Q: What does DFT (PBEsol) give for CdZr3O (Cmcm) (on the lattice of MgZr3O)?
A: The elastic Debye temperature θ_D is 354.8 K.

Q: What does DFT (r2SCAN) give for Li2ZnSiTe4 (I-4)?
A: The elastic Debye temperature θ_D is 193.4 K.

Q: What does hybrid DFT (HSE06) give for Be8ZrTa3 (Fmmm)?
A: The elastic Debye temperature θ_D is 607.4 K.

Task: estimate the DFT (r2SCAN) result for the Nb-Cr-Ni compound Nb6Cr5Ni (Immm).
Answer: elastic Debye temperature θ_D 381.6 K

Q: What does DFT (PBEsol) give for ordered Mg0.75Hg0.25Se (Pmm2)?
A: The elastic Debye temperature θ_D is 200.9 K.

Task: estimate the SG4 result for Li5HF4 (R-3m).
Answer: elastic Debye temperature θ_D 758.6 K

Q: What does DFT (r2SCAN) give for MgMn2SSe2 (Imm2) (in the MgZn2SSe2 lattice)?
A: The elastic Debye temperature θ_D is 208.7 K.

Task: estimate the hybrid DFT (HSE06) result for GaAl4Sb2As3 (I-4m2).
Answer: elastic Debye temperature θ_D 344.2 K